Na2ThP2 in P-3m1; HSE06; calculated minimum vertical gap between the valence and conduction bands: 2.24 eV